Calculated properties

Crystal & Symmetry & System & Method & Remark & Result \\
\hline
wurtzite AlN & P63mc & Ta on Al's site & r2SCAN meta-GGA & the spin is unsure & local magnetic moment on the Ta atom in charge state -1, within its PAW sphere 1.41 μ_B \\
β-trisilicon tetranitride & - & Ta(Si) center & r2SCAN meta-GGA & the spin is unsure; this charge state isn't settled & local magnetic moment on the Ta atom in charge state 0, within its PAW sphere 0.57 μ_B; local magnetic moment on the Ta atom in charge state -4, within its PAW sphere 0.54 μ_B \\
zinc telluride (ZnTe) & - & Ta(i) center & r2SCAN+rVV10 & the spin is unsure; a lower state may be missing & local magnetic moment on the Ta atom in charge state 0, within its PAW sphere 0.58 μ_B \\
alpha-germanium monoselenide & Pnma & Ta(Ge) center & r2SCAN+rVV10 & the spin is unsure & local magnetic moment on the Ta atom in charge state 0, within its PAW sphere 1.43 μ_B; local magnetic moment on the Ta atom in charge state -1, within its PAW sphere 1.00 μ_B; local magnetic moment on the Ta atom in charge state -2, within its PAW sphere 0.47 μ_B \\